Computed values

At the optB88-vdW level, ordered MoS0.5Se0.75Te0.75 [P3m1] (remark: doubtful: it includes the strain energy of another functional's geometry) shows an E_f of -0.5 eV atom⁻¹.

According to SevenNet-0 (machine-learned potential), In2Ge2O5 [P-3m1] (remark: doubtful: it includes the strain energy of another functional's geometry) has an E_f of -1.0 eV atom⁻¹.

According to PBE, Ca3Ag3P2Sb [P-6] has an E_f of -0.7 eV atom⁻¹.

According to PBEsol, aluminum arsenate [P-42_1m] has an E_f of -1.9 eV atom⁻¹. When AlAsO4 (P3121) is measured, the formation enthalpy is -1431.1 kJ/mol (298.15 K).

At the PBE level, Ti2PdNiSi4 (titanium palladium nickel silicide) [Pm] (remark: doubtful: it includes the strain energy of another functional's geometry) shows an E_f of -0.4 eV atom⁻¹.

At the PET-MAD-S 1.6 (machine-learned potential) level, ordered Al0.5In0.5N [P4/nmm] shows an E_f of -0.5 eV atom⁻¹.

According to MACE-MPA-0 (machine-learned potential), Co3GeSi4 [R3] (remark: doubtful: it relaxed to a cell whose proportions differ from the given one's by over 8%) has an E_f of -0.1 eV atom⁻¹.

According to WC, intermetallic NaMg14V [P-6m2] (remark: doubtful: it includes the strain energy of another functional's geometry) has an E_f of 0.1 eV atom⁻¹.

At the LDA level, VIr2NbO8 (vanadium iridium niobium oxide) [Imm2] shows an E_f of -2.1 eV atom⁻¹.

According to PET-MAD-S 1.6 (machine-learned potential), BiNbSe4 (bismuth niobium selenide) [P-6m2] (remark: doubtful: it includes the strain energy of another functional's geometry) has an E_f of -0.4 eV atom⁻¹.

At the PET-OMat-S (machine-learned potential) level, ZrPtSi2 (zirconium platinum silicide) [Pmn2_1] shows an E_f of -0.7 eV atom⁻¹.

According to PBE, hafnium germanate [P-42_1m] has an E_f of -2.4 eV atom⁻¹.